{"compound": "ZrSn2Se6", "space_group": "R-3", "system": "sheet, 1 layer", "method": "HSE06+D3", "electron affinity (EA) [eV]": 5.62}